{"compound": "V2B3", "space_group": "#63", "system": "dilute solid solution of technetium", "method": "r2SCAN meta-GGA", "E_sol(Tc) [eV]": -0.60, "enthalpy of solution of Tc at saturation [eV]": 0.03, "volume change per Tc solute atom [Å^3]": 1.6}
{"compound": "Hf3GaC2", "space_group": "#194", "system": "dilute solid solution of technetium", "method": "r2SCAN meta-GGA", "E_sol(Tc) [eV]": 0.61, "enthalpy of solution of Tc at saturation [eV]": 1.02, "volume change per Tc solute atom [Å^3]": -8.2}